Crystal	Space group	Case	Functional	Incompressibility [GPa]
InMnTiC	P6_3mc	-	r2SCAN meta-GGA	101
TaNb4C5	I4/m	-	PET-OMat-S (machine-learned potential)	291
TaRuFeIn	F-43m	-	HSE06 hybrid DFT	230
ScCs2Br5	P4/mmm	-	DFT (PBEsol)	11
CrAu3	I4/mmm	-	PET-OMat-S (machine-learned potential)	94
HfSb	P2_13	-	PET-OMat-S (machine-learned potential)	107
SnIn3Pt4	I4/mmm	-	DFT (PBEsol)	156
CoMn3	P6_3/mmc	P = 2 GPa	DFT (PBEsol)	317
CuAg2Sc3	P-3m1	-	r2SCAN meta-GGA	91
PbPtO3	Cmcm	on the lattice of BaPtO3	r2SCAN meta-GGA	80
Ni2Co3Pd2	C2/m	-	EAM (force field)	166
CrPbF4	C2/m	-	r2SCAN meta-GGA	51